Computed values

When Zn$_3$AuBa$_2$ (Fmmm) (element: Au) is calculated with r2SCAN meta-GGA, the ¹⁹⁷Au quadrupole splitting is 3.35 mm/s.